With r2SCAN, we obtain for LaPtAlSi2 (space group I4mm) a dip position in the reflection spectrum of 410 nm and a reflectivity at the dip of 49 %.